Relaxed structures from a DFT study of interstitial O near the interface of Al2O3 on Al0.25Ga0.75N(0001)

They can include metastable forms and reference structures, such as a clean host or a free molecule. Learned potentials proposed many of the starting structures, and made any amorphous part.

A periodic cell (Al71Ga56H4N75O80, charge +1, net moment 1 μB), relaxed in r2SCAN:
286
Lattice="11.4785 0 0 -0.4415 11.47 0 -0.3357 -0.4538 23.5157" pbc="T T T"
N 3.489 0.883 0.025
N 5.572 3.176 0.04
N 2.524 3.999 0.133
N 10.945 4.796 0.123
N 7.836 5.494 0.072
N 0.796 10.09 0.068
N 0.353 1.683 0.195
N 8.718 2.402 0.157
N 4.708 6.291 0.202
N 6.916 8.594 0.188
N 6.533 0.165 0.315
N 1.733 7.081 0.279
N 10.035 7.845 0.326
N 3.948 9.331 0.261
N 9.11 10.921 0.33
Al 5.172 1.455 0.73
Ga 2.179 2.176 0.725
Ga 10.473 3.005 0.749
Ga 7.344 3.718 0.691
Ga 4.318 4.466 0.766
Ga 1.217 5.256 0.808
Ga 9.566 6.002 0.811
Ga 6.533 6.765 0.781
Al 3.485 7.574 0.843
Ga 0.351 8.35 0.849
Ga 2.563 10.621 0.764
Ga 10.952 11.34 0.801
Al 8.279 0.719 0.878
Ga 8.663 9.092 0.899
Al 5.664 9.839 0.862
N 5.173 1.392 2.674
N 2.156 2.164 2.698
N 10.517 2.967 2.703
N 7.396 3.726 2.688
N 4.318 4.489 2.724
N 6.522 6.797 2.737
N 3.401 7.558 2.729
N 5.66 9.893 2.748
N 2.554 10.666 2.723
N 10.949 11.37 2.743
N 8.239 0.681 2.756
N 1.241 5.301 2.76
N 9.611 6.012 2.766
N 0.394 8.304 2.791
N 8.725 9.09 2.817
Al 6.504 0.183 3.337
Al 3.446 0.929 3.334
Ga 0.37 1.693 3.343
Ga 8.734 2.472 3.34
Ga 5.638 3.191 3.316
Ga 2.553 3.97 3.333
Ga 4.751 6.281 3.347
Ga 3.871 9.361 3.344
Ga 10.952 4.744 3.371
Ga 7.831 5.501 3.352
Al 1.688 7.044 3.362
Ga 10.071 7.806 3.374
Ga 6.95 8.579 3.396
Ga 0.81 10.115 3.385
Ga 9.165 10.893 3.381
N 6.528 0.175 5.24
N 3.417 0.892 5.254
N 0.328 1.713 5.301
N 8.788 2.469 5.3
N 5.652 3.21 5.277
N 2.561 3.967 5.287
N 10.939 4.699 5.339
N 7.818 5.541 5.313
N 4.801 6.309 5.307
N 1.682 7.034 5.258
N 10.045 7.837 5.333
N 6.993 8.561 5.348
N 3.848 9.382 5.299
N 0.838 10.126 5.332
N 9.181 10.841 5.335
Ga -0.079 -0.088 5.946
Ga 8.292 0.676 5.913
Ga 5.186 1.427 5.897
Ga 2.11 2.187 5.934
Al 10.512 2.939 5.915
Ga 7.423 3.723 5.898
Ga 4.332 4.502 5.886
Ga 1.249 5.252 5.915
Ga 9.616 6.021 5.901
Al 6.534 6.807 5.891
Ga 3.441 7.577 5.911
Ga 0.37 8.326 5.905
Al 8.736 9.091 5.903
Ga 5.639 9.866 5.907
Al 2.563 10.629 5.917
N 10.512 2.869 7.821
N 4.296 4.492 7.835
N 6.54 6.813 7.783
N 8.754 9.109 7.8
N 2.587 10.603 7.822
N -0.04 -0.064 7.911
N 8.296 0.702 7.878
N 5.179 1.443 7.853
N 2.078 2.224 7.923
N 7.455 3.689 7.858
N 1.298 5.221 7.888
N 9.641 6.004 7.866
N 3.448 7.616 7.872
N 0.389 8.315 7.855
N 5.596 9.871 7.861
Al 8.765 2.44 8.448
Ga 5.648 3.229 8.438
Ga 10.974 4.67 8.393
Ga 7.827 5.514 8.406
Ga 4.774 6.297 8.415
Ga 10.089 7.835 8.407
Ga 6.972 8.618 8.428
Ga 6.516 0.185 8.496
Ga 3.418 0.915 8.499
Al 0.351 1.675 8.522
Al 2.6 3.965 8.472
Ga 1.696 7.039 8.496
Al 3.871 9.372 8.469
Ga 0.832 10.09 8.522
Ga 9.207 10.889 8.483
N 8.794 2.461 10.341
N 10.956 4.627 10.346
N 4.799 6.28 10.343
N 5.636 3.273 10.383
N 2.681 3.975 10.399
N 7.822 5.544 10.383
N 10.106 7.81 10.358
N 6.954 8.697 10.375
N 3.868 9.402 10.372
N 9.229 10.88 10.436
N 6.477 0.195 10.463
N 3.4 0.88 10.475
N 0.327 1.67 10.482
N 1.703 7.005 10.489
N 0.871 10.037 10.495
Ga 9.651 6.001 10.686
Ga 7.437 3.711 10.918
Ga 1.257 5.174 10.905
Ga 5.152 1.51 11.025
Ga 2.116 2.21 11.033
Al 10.476 2.91 11.03
Al 4.411 4.562 10.99
Ga 6.526 6.882 10.972
Ga 3.507 7.587 10.974
Ga 8.764 9.101 10.965
Al 5.602 9.904 10.999
Ga 8.293 0.674 11.065
Ga 0.367 8.254 11.138
Al 2.571 10.594 11.111
Ga -0.042 -0.186 11.157
H 8.304 0.665 12.599
O 9.717 5.588 12.569
O 1.044 4.932 12.749
O 5.321 9.892 12.743
O 7.379 3.43 12.773
O 4.744 4.769 12.758
O 6.609 7.378 12.756
O 3.852 7.455 12.787
O 9.107 8.911 12.792
O 4.78 2.027 12.852
O 10.422 2.905 12.876
O 2.589 10.791 12.908
O 1.919 2.37 12.973
O 0.199 7.866 13.049
O -0.236 10.743 12.972
O 8.719 6.015 13.337
Al 0.553 3.409 13.63
Al 5.711 3.407 13.629
Al 8.079 7.817 13.666
Al 5.261 8.283 13.716
Al 8.782 2.885 13.797
Al 3.953 6.012 13.825
Al 0.761 6.339 13.805
Al 4.156 10.731 13.847
Al 10.605 9.251 13.918
Al 3.369 2.149 13.983
Al 1.144 11.183 14.183
O 8.677 1.296 14.623
O 2.354 6.15 14.661
O 5.536 0.391 14.835
O 4.138 3.547 14.847
O 11.018 5.533 14.759
O 6.895 8.611 14.825
O 5.083 6.769 14.922
O 4.193 9.299 14.879
O 3.093 0.689 14.998
O 0.42 0.837 15.028
O 9.407 7.613 15.036
O 6.672 2.911 15.095
Al 9.241 5.723 15.148
O 0.704 9.676 15.123
O 9.446 10.198 15.087
O 9.008 3.951 15.151
Al 10.148 0.456 15.254
Al 7.036 1.086 15.446
O 0.816 3.38 15.378
O 7.447 5.824 15.72
Al 7.995 9.57 15.902
Al 6.443 7.246 16.073
Al 7.42 4.079 16.281
Al 4.501 0.757 16.378
Al -0.09 4.744 16.359
Al 2.323 6.355 16.441
O 7.28 11.051 16.435
Al 0.537 1.933 16.559
Al 4.315 3.859 16.603
Al 3.978 9.039 16.578
O 2.459 8.112 16.722
O 10.301 1.273 16.784
Al 0.947 9.14 16.787
O 9.708 5.747 16.944
O 6.138 1.355 17.049
O 0.748 6.099 17.012
O 3.787 2.264 17.141
Al 9.568 7.524 17.083
O 7.922 8.221 17.06
O 5.245 7.942 17.247
O 5.884 4.357 17.296
O 3.265 5.132 17.293
O 10.762 8.812 17.331
O 3.936 10.669 17.311
O -0.221 3.407 17.553
O 8.474 3.693 17.721
Al 7.15 0.318 17.961
O 1.489 1.316 17.981
Al 9.61 2.38 17.964
O 1.548 9.818 18.365
Al 9.042 5.22 18.63
O 8.479 1.124 18.675
Al 3.265 2.241 18.834
O 9.7 7.18 18.953
Al 5.038 7.585 18.98
Al 1.513 -0.072 19.111
Al 5.855 4.534 19.114
Al 10.269 9.233 19.05
O 5.889 10.717 19.096
O 2.09 3.596 19.202
O 8.667 10.046 19.224
Al 4.075 10.584 19.235
O -0.64 10.94 19.219
Al 0.267 3.374 19.347
Al 2.9 5.228 19.259
O 4.624 5.918 19.33
O 3.724 8.748 19.271
O 1.689 6.579 19.402
O 3.38 0.531 19.475
O 10.554 2.07 19.492
O 10.631 4.859 19.505
Al 1.939 8.382 19.546
Al 9.835 0.404 19.588
O 4.763 3.17 19.561
O 7.498 5.13 19.604
Al -0.176 6.586 19.715
Al 7.094 9.608 19.725
O 6.487 8.012 19.805
O 0.132 8.444 19.976
O 1.577 -0.341 21.034
O 6.702 1.993 21.225
O 0.534 3.533 21.224
O 3.024 5.031 21.185
O 3.981 10.541 21.199
O 9.281 0.534 21.308
O 3.379 2.198 21.444
Al 5.207 2.837 21.445
O 5.774 4.67 21.418
O 2.05 8.599 21.366
O 8.923 3.772 21.476
Al 7.572 5.045 21.542
O 10.816 6.291 21.473
O 7.216 9.678 21.498
Al 3.168 0.376 21.568
O 8.005 6.841 21.613
O 4.811 7.56 21.591
O 10.004 9.199 21.606
Al 0.474 9.523 21.643
Al 10.582 4.469 21.729
Al 8.32 2.041 21.777
Al 2.222 3.552 21.771
Al 4.45 5.812 21.849
Al 6.615 7.992 21.759
Al 3.67 8.931 21.916
Al 9.617 7.46 22.014
Al 8.73 10.396 22.028
H 0.013 1.207 22.689
H 6.224 -0.307 22.805
H 1.362 6.647 22.773

A periodic cell (Al71Ga56H4N75O80), relaxed in r2SCAN:
286
Lattice="11.4785 0 0 -0.4415 11.47 0 -0.3357 -0.4538 23.5157" pbc="T T T"
N 3.489 0.887 0.017
N 5.574 3.18 0.038
N 8.72 2.402 0.15
N 2.526 4.001 0.124
N 10.947 4.798 0.115
N 7.84 5.499 0.068
N 0.799 10.092 0.063
N 0.354 1.684 0.196
N 4.708 6.294 0.201
N 6.917 8.599 0.186
N 6.533 0.167 0.315
N 1.733 7.083 0.278
N 10.038 7.847 0.329
N 3.946 9.332 0.257
N 9.111 10.925 0.328
Al 5.172 1.46 0.729
Ga 2.179 2.18 0.725
Ga 10.473 3.008 0.748
Ga 7.346 3.721 0.688
Ga 4.319 4.467 0.767
Ga 1.217 5.256 0.807
Ga 9.568 6.003 0.812
Ga 6.535 6.768 0.78
Al 3.484 7.576 0.846
Ga 2.563 10.625 0.762
Ga 10.953 11.341 0.806
Al 8.28 0.722 0.879
Ga 0.353 8.354 0.852
Ga 8.663 9.096 0.9
Al 5.662 9.841 0.862
N 5.169 1.392 2.672
N 2.151 2.167 2.699
N 10.513 2.968 2.701
N 7.394 3.725 2.685
N 4.313 4.489 2.724
N 6.519 6.798 2.735
N 3.395 7.559 2.732
N 5.657 9.894 2.747
N 2.55 10.668 2.723
N 10.946 11.37 2.748
N 8.236 0.682 2.757
N 1.237 5.302 2.758
N 9.609 6.012 2.765
N 0.392 8.305 2.793
N 8.721 9.091 2.816
Al 6.5 0.184 3.342
Al 3.442 0.931 3.338
Ga 5.635 3.192 3.32
Ga 2.547 3.973 3.342
Ga 3.867 9.363 3.349
Ga 0.363 1.697 3.352
Ga 8.732 2.473 3.351
Ga 10.948 4.743 3.379
Ga 7.828 5.5 3.357
Ga 4.748 6.282 3.351
Al 1.681 7.043 3.374
Ga 10.067 7.806 3.38
Ga 6.947 8.58 3.403
Ga 0.806 10.114 3.395
Ga 9.16 10.892 3.392
N 6.522 0.175 5.242
N 3.407 0.892 5.255
N 0.315 1.717 5.31
N 8.785 2.47 5.307
N 5.646 3.209 5.277
N 2.547 3.97 5.294
N 10.931 4.697 5.34
N 7.811 5.539 5.311
N 4.794 6.309 5.307
N 1.668 7.03 5.271
N 10.037 7.834 5.331
N 3.842 9.382 5.301
N 0.829 10.122 5.34
N 9.172 10.835 5.344
N 6.988 8.559 5.352
Ga 8.285 0.677 5.93
Ga 5.178 1.426 5.907
Ga 2.1 2.186 5.946
Al 10.503 2.947 5.945
Ga 7.417 3.722 5.915
Ga 4.322 4.5 5.892
Ga 1.229 5.248 5.945
Ga 9.609 6.019 5.912
Al 6.528 6.803 5.902
Ga 3.432 7.576 5.918
Ga 0.353 8.322 5.93
Al 8.733 9.082 5.923
Ga 5.635 9.866 5.919
Al 2.554 10.628 5.925
Ga -0.087 -0.087 5.958
N 4.277 4.488 7.833
N 6.531 6.805 7.786
N 8.752 9.088 7.817
N 2.575 10.599 7.824
N -0.05 -0.06 7.914
N 8.291 0.699 7.888
N 5.168 1.441 7.856
N 2.062 2.221 7.924
N 10.498 2.887 7.855
N 7.448 3.685 7.865
N 1.264 5.216 7.921
N 9.629 6.002 7.857
N 3.438 7.615 7.873
N 0.36 8.308 7.879
N 5.591 9.871 7.868
Ga 7.834 5.511 8.434
Ga 4.764 6.29 8.418
Ga 6.964 8.609 8.441
Ga 6.51 0.19 8.516
Ga 3.404 0.915 8.512
Al 0.335 1.678 8.543
Al 8.751 2.437 8.489
Ga 5.641 3.231 8.452
Al 2.583 3.959 8.482
Ga 10.924 4.695 8.476
Ga 1.685 7.042 8.507
Ga 10.067 7.795 8.475
Al 3.862 9.372 8.475
Ga 0.817 10.088 8.532
Ga 9.2 10.875 8.495
N 4.778 6.269 10.342
N 8.783 2.446 10.376
N 5.615 3.276 10.378
N 2.659 3.968 10.398
N 7.814 5.538 10.368
N 10.081 7.757 10.43
N 6.941 8.686 10.382
N 3.861 9.403 10.374
N 9.229 10.854 10.427
N 6.465 0.2 10.477
N 3.377 0.878 10.475
N 0.308 1.669 10.492
N 10.896 4.665 10.453
N 1.701 7.013 10.488
N 0.861 10.031 10.499
Ga 1.246 5.182 10.9
Ga 5.138 1.519 11.044
Ga 7.424 3.71 11.01
Al 4.394 4.548 10.99
Ga 9.573 5.986 10.984
Ga 6.517 6.854 10.961
Ga 3.505 7.587 10.977
Ga 8.751 9.094 10.994
Al 5.601 9.904 10.993
Ga 8.285 0.661 11.115
Ga 2.092 2.209 11.068
Al 10.457 2.905 11.072
Ga 0.355 8.248 11.145
Al 2.56 10.594 11.113
Ga -0.059 -0.196 11.166
H 8.414 0.404 12.62
O 7.148 2.808 12.672
O 1.133 4.966 12.732
O 6.624 7.303 12.748
O 5.339 9.884 12.735
O 4.603 1.979 12.842
O 4.756 4.726 12.759
O 3.89 7.449 12.783
O 9.09 8.864 12.811
O 10.407 2.961 12.891
O 8.17 4.724 12.873
O 2.586 10.769 12.915
O 1.824 2.392 12.986
O 9.02 5.98 13.026
O 0.221 7.848 13.05
O -0.245 10.703 12.973
Al 5.635 3.281 13.613
Al 8.13 7.649 13.628
Al 8.681 3.003 13.739
Al 0.493 3.52 13.666
Al 5.314 8.276 13.702
Al 4.006 6 13.808
Al 0.835 6.351 13.794
Al 4.172 10.737 13.826
Al 10.581 9.202 13.929
Al 3.247 2.151 14.011
Al 1.129 11.146 14.184
O 8.671 1.345 14.595
O -0.375 5.373 14.641
O 2.414 6.153 14.653
O 5.536 0.43 14.801
O 6.949 8.564 14.774
O 4.112 3.507 14.853
O 5.106 6.761 14.931
O 4.247 9.309 14.871
O 3.067 0.674 15.024
O 0.417 0.797 15.038
Al 9.34 5.678 14.983
O 9.541 7.561 14.98
O 6.684 2.982 15.08
O 0.724 9.636 15.116
O 9.452 10.204 15.079
Al 10.127 0.481 15.216
O 9.075 3.917 15.199
Al 7.051 1.123 15.399
O 0.874 3.342 15.402
O 7.531 5.854 15.586
Al 7.992 9.57 15.847
Al 6.494 7.236 16.037
Al 7.484 4.13 16.239
Al -0.078 4.719 16.343
Al 4.507 0.766 16.351
Al 2.366 6.354 16.423
O 7.259 11.037 16.393
Al 0.542 1.907 16.547
Al 4.349 3.86 16.591
Al 4.022 9.042 16.562
O 2.508 8.108 16.726
O 10.296 1.277 16.769
Al 0.98 9.118 16.773
O 9.759 5.721 16.869
O 0.761 6.124 16.904
O 6.155 1.375 17.011
Al 9.621 7.498 16.965
O 7.975 8.204 16.996
O 3.813 2.269 17.147
O 5.297 7.951 17.233
O 5.92 4.424 17.259
O 3.278 5.121 17.297
O 10.794 8.79 17.307
O 3.957 10.675 17.298
O -0.21 3.402 17.554
O 8.476 3.717 17.731
Al 7.152 0.316 17.916
Al 9.608 2.39 17.944
O 1.5 1.317 17.986
O 1.562 9.812 18.358
O 8.48 1.115 18.647
Al 9.071 5.25 18.598
Al 3.27 2.242 18.826
O 9.715 7.144 18.897
Al 5.058 7.591 18.958
Al 10.271 9.22 18.998
Al 1.516 -0.079 19.101
Al 5.88 4.555 19.081
O 5.897 10.731 19.082
O 2.098 3.595 19.209
Al 2.916 5.227 19.246
O 8.674 10.032 19.213
Al 4.084 10.585 19.218
O -0.638 10.93 19.193
Al 0.272 3.364 19.339
O 4.638 5.929 19.322
O 3.737 8.746 19.262
O 1.686 6.574 19.369
O 3.391 0.532 19.474
O 10.549 2.067 19.482
O 4.781 3.193 19.543
O 10.647 4.855 19.503
Al 1.944 8.378 19.529
Al 9.836 0.399 19.562
O 7.513 5.153 19.597
Al -0.178 6.585 19.705
Al 7.097 9.625 19.723
O 6.491 8.028 19.805
O 0.123 8.44 19.96
O 1.579 -0.342 21.023
O 6.706 1.996 21.22
O 0.537 3.524 21.222
O 3.029 5.041 21.178
O 3.984 10.537 21.194
O 9.285 0.533 21.291
O 3.392 2.205 21.431
Al 5.217 2.851 21.429
O 5.782 4.679 21.423
O 2.048 8.595 21.35
O 8.925 3.774 21.471
Al 7.579 5.055 21.527
O 10.815 6.294 21.466
O 7.22 9.69 21.496
Al 3.176 0.379 21.554
O 8.011 6.852 21.612
O 4.816 7.564 21.594
O 10.011 9.201 21.615
Al 0.471 9.522 21.632
Al 10.586 4.468 21.716
Al 8.325 2.042 21.768
Al 2.228 3.556 21.759
Al 4.456 5.817 21.848
Al 6.618 8.002 21.755
Al 3.668 8.929 21.909
Al 9.622 7.464 22.018
Al 8.738 10.401 22.025
H 0.014 1.208 22.689
H 6.225 -0.305 22.805
H 1.362 6.649 22.773

A periodic cell (Al71Ga56H4N75O80, charge -1, net moment 1 μB), relaxed in r2SCAN:
286
Lattice="11.4785 0 0 -0.4415 11.47 0 -0.3357 -0.4538 23.5157" pbc="T T T"
N 3.489 0.886 0.015
N 5.575 3.177 0.044
N 8.718 2.399 0.149
N 2.526 3.999 0.125
N 10.946 4.799 0.102
N 7.838 5.493 0.07
N 0.797 10.096 0.056
N 0.352 1.684 0.191
N 4.708 6.292 0.197
N 6.918 8.593 0.184
N 6.533 0.164 0.314
N 1.735 7.084 0.27
N 10.037 7.846 0.315
N 3.951 9.335 0.256
N 9.106 10.92 0.322
Al 5.171 1.458 0.726
Ga 2.178 2.178 0.721
Ga 10.471 3.011 0.738
Ga 7.344 3.717 0.688
Ga 4.321 4.466 0.763
Ga 1.215 5.257 0.796
Ga 9.569 6.003 0.8
Ga 6.533 6.763 0.778
Al 3.486 7.576 0.837
Ga 0.35 8.354 0.839
Ga 2.562 10.623 0.755
Ga 10.949 11.339 0.796
Al 8.28 0.72 0.877
Ga 8.664 9.09 0.893
Al 5.665 9.837 0.862
N 5.167 1.391 2.67
N 2.148 2.164 2.697
N 10.507 2.968 2.692
N 7.392 3.724 2.686
N 4.311 4.49 2.724
N 6.518 6.797 2.733
N 3.394 7.559 2.724
N 5.657 9.892 2.747
N 2.547 10.665 2.717
N 10.942 11.368 2.74
N 8.234 0.682 2.756
N 1.233 5.304 2.75
N 9.605 6.013 2.753
N 0.388 8.306 2.781
N 8.72 9.087 2.81
Al 6.497 0.183 3.342
Al 3.441 0.927 3.331
Ga 0.355 1.695 3.342
Ga 5.633 3.192 3.32
Ga 2.542 3.975 3.335
Ga 3.864 9.36 3.347
Ga 8.729 2.475 3.354
Ga 10.941 4.744 3.369
Ga 7.828 5.5 3.357
Ga 4.747 6.284 3.35
Al 1.679 7.047 3.364
Ga 10.066 7.803 3.378
Ga 6.948 8.577 3.404
Ga 0.803 10.112 3.391
Ga 9.157 10.888 3.387
N 6.514 0.178 5.241
N 3.409 0.885 5.246
N 0.3 1.715 5.296
N 8.777 2.474 5.312
N 5.641 3.212 5.277
N 2.539 3.971 5.289
N 10.917 4.699 5.322
N 7.809 5.538 5.309
N 4.794 6.313 5.306
N 1.664 7.038 5.257
N 10.035 7.831 5.327
N 3.837 9.378 5.297
N 0.825 10.12 5.336
N 9.167 10.832 5.337
N 6.986 8.558 5.352
Ga 8.281 0.675 5.924
Ga 5.174 1.432 5.913
Ga 2.09 2.173 5.913
Al 10.5 2.956 5.947
Ga 7.409 3.731 5.929
Ga 4.319 4.507 5.884
Ga 1.207 5.26 5.924
Ga 9.604 6.018 5.927
Al 6.531 6.801 5.911
Ga 3.425 7.573 5.926
Ga 0.347 8.319 5.941
Al 8.735 9.078 5.926
Ga 5.629 9.865 5.917
Al 2.55 10.623 5.926
Ga 11.386 -0.091 5.953
N 4.262 4.499 7.827
N 6.546 6.801 7.791
N 8.759 9.087 7.815
N 2.571 10.596 7.824
N -0.057 -0.068 7.905
N 8.283 0.698 7.876
N 5.16 1.458 7.866
N 2.05 2.195 7.88
N 10.497 2.897 7.853
N 7.429 3.696 7.882
N 1.237 5.23 7.875
N 9.624 6.001 7.864
N 3.432 7.609 7.875
N 0.353 8.302 7.887
N 5.582 9.874 7.86
Al 2.545 3.962 8.367
Ga 4.773 6.295 8.432
Ga 6.967 8.617 8.435
Ga 6.501 0.193 8.511
Ga 3.399 0.913 8.509
Al 0.322 1.673 8.526
Al 8.747 2.44 8.463
Ga 5.611 3.258 8.481
Ga 10.923 4.717 8.544
Ga 7.85 5.519 8.488
Ga 1.675 7.025 8.53
Ga 10.061 7.781 8.514
Al 3.858 9.363 8.483
Ga 0.811 10.08 8.54
Ga 9.194 10.873 8.491
N 2.324 3.79 10.214
N 8.775 2.438 10.339
N 4.843 6.32 10.327
N 5.579 3.32 10.418
N 7.832 5.529 10.438
N 6.958 8.724 10.358
N 3.863 9.399 10.372
N 9.217 10.87 10.426
N 6.455 0.216 10.468
N 3.387 0.863 10.485
N 0.273 1.629 10.475
N 10.881 4.682 10.485
N 1.694 7.005 10.493
N 10.065 7.751 10.459
N 0.859 10.031 10.506
Ga 7.432 3.703 10.945
Ga 5.13 1.542 11.039
Al 10.457 2.92 11.031
Ga 6.558 6.899 10.975
Ga 3.504 7.56 10.998
Ga 8.758 9.104 10.997
Al 5.598 9.907 10.999
Ga 8.284 0.665 11.081
Ga 2.046 2.111 11.063
Ga 1.352 5.182 11.096
Al 2.569 10.571 11.121
Ga -0.072 -0.211 11.174
Ga 9.576 5.985 11.193
Ga 0.347 8.235 11.152
Al 4.624 4.73 11.283
O 3.125 5.027 12.152
H 8.341 0.555 12.609
O 7.468 3.203 12.746
O 6.628 7.451 12.712
O 5.342 9.924 12.736
O 0.683 4.929 12.808
O 3.896 7.508 12.784
O 9.081 9.011 12.824
O 4.795 2.107 12.851
O 10.421 2.827 12.869
O 5.43 4.927 12.875
O 2.603 10.813 12.916
O 1.897 2.367 12.978
O 9.006 6.154 13.022
O -0.23 10.766 12.991
O 0.22 7.907 13.063
Al 0.514 3.371 13.643
Al 5.865 3.406 13.644
Al 8.154 7.712 13.57
Al 3.945 5.9 13.66
Al 5.28 8.264 13.705
Al 8.846 2.822 13.789
Al 0.762 6.368 13.819
Al 4.188 10.738 13.827
Al 10.584 9.249 13.932
Al 3.386 2.235 13.962
Al 1.603 -0.255 14.185
O 2.345 6.152 14.635
O 8.707 1.278 14.665
O 5.552 0.424 14.81
O 4.147 3.661 14.781
Al 9.286 5.767 14.804
O 6.915 8.563 14.793
O -0.425 5.684 14.866
O 5.019 6.758 14.897
O 4.216 9.326 14.869
O 3.106 0.768 14.988
O 0.432 0.869 15.036
O 9.448 7.676 15.033
O 6.722 2.913 15.144
O 9.076 3.989 15.059
O 0.751 9.726 15.143
O 9.482 10.206 15.131
Al 10.176 0.446 15.285
O 0.749 3.411 15.387
Al 7.059 1.074 15.459
O 7.504 5.848 15.551
Al 8.004 9.517 15.853
Al 6.417 7.2 15.974
Al 7.525 4.151 16.217
Al 4.511 0.77 16.345
Al -0.169 4.799 16.396
Al 2.321 6.33 16.404
O 7.281 11.008 16.417
Al 4.371 3.926 16.54
Al 3.99 9.02 16.545
Al 0.536 1.97 16.555
O 2.467 8.094 16.723
O 10.325 1.264 16.815
Al 0.978 9.145 16.78
O 9.686 5.733 16.947
Al 9.575 7.505 16.954
O 6.145 1.322 17.057
O 3.835 2.321 17.088
O 0.801 6.028 17.123
O 7.941 8.214 17.066
O 5.943 4.442 17.242
O 5.265 7.934 17.218
O 3.307 5.15 17.289
O 10.807 8.76 17.311
O 3.936 10.667 17.285
O -0.238 3.412 17.572
O 8.486 3.69 17.699
Al 7.171 0.278 17.941
O 1.526 1.344 17.97
Al 9.614 2.378 17.974
O 1.579 9.827 18.364
Al 9.057 5.249 18.613
O 8.486 1.105 18.67
Al 3.267 2.255 18.766
Al 5.056 7.58 18.938
O 9.724 7.188 18.962
Al 10.272 9.186 19.001
Al 1.52 -0.065 19.09
Al 5.877 4.548 19.056
O 5.901 10.688 19.083
O 2.101 3.603 19.193
Al 2.913 5.238 19.224
O 8.687 10.033 19.237
Al 4.081 10.584 19.196
O -0.628 10.92 19.174
Al 0.275 3.371 19.342
O 4.644 5.921 19.332
O 3.746 8.745 19.269
O 1.718 6.59 19.446
O 3.402 0.55 19.453
O 10.566 2.055 19.503
O 4.787 3.185 19.527
O 10.628 4.85 19.541
Al 1.958 8.389 19.541
Al 9.849 0.381 19.571
O 7.511 5.124 19.598
Al -0.154 6.59 19.695
Al 7.109 9.577 19.702
O 6.489 7.989 19.805
O 0.147 8.459 19.973
O 1.58 -0.321 21.015
O 6.704 1.989 21.222
O 0.549 3.523 21.221
O 3.04 5.025 21.179
O 3.988 10.551 21.188
O 9.288 0.526 21.298
O 3.404 2.206 21.442
Al 5.215 2.849 21.407
O 5.782 4.669 21.433
O 2.06 8.623 21.363
Al 3.181 0.386 21.544
O 8.924 3.765 21.475
Al 7.576 5.04 21.529
O 10.841 6.302 21.472
O 7.22 9.666 21.483
O 8.013 6.835 21.612
O 4.816 7.563 21.604
O 10.012 9.201 21.615
Al 0.475 9.531 21.619
Al 10.59 4.476 21.69
Al 8.326 2.035 21.766
Al 2.237 3.553 21.759
Al 4.457 5.813 21.838
Al 6.617 7.985 21.751
Al 3.682 8.941 21.906
Al 9.628 7.46 21.997
Al 8.729 10.389 22.016
H 0.014 1.208 22.685
H 6.224 -0.307 22.803
H 1.36 6.65 22.765
